According to harmonic transition-state theory on RPBE//rev-vdW-DF2, the elementary step MoO$_{2}$I$_{2}$* + B* → MoO$_{2}$I* + BI* on Mo(321) (remark: only an estimate, as no saddle converged) has a log10 of the forward rate constant in s⁻¹ (200 °C, per site at unit coverages) of 0.3, a log10 of the forward rate constant in s⁻¹ (300 °C, per site at unit coverages) of 2.6 and a log10 of the forward rate constant in s⁻¹ (400 °C, per site at unit coverages) of 4.2.
At the harmonic transition-state theory on RPBE//rev-vdW-DF2 level, cyclo[CCCH(O)CHCH](ads) → CCHCHCH(C)O(ads) on Ru(10$\bar{1}$1) (remark: the saddle has no imaginary mode on a rigid slab; DFT didn't follow the whole path) shows a log10 of the forward rate constant in s⁻¹ (200 °C) of 11.7, a log10 of the forward rate constant in s⁻¹ (300 °C) of 12.1, a log10 of the forward rate constant in s⁻¹ (400 °C) of 12.4 and a log10 of the backward rate constant in s⁻¹ (300 °C) of 4.1.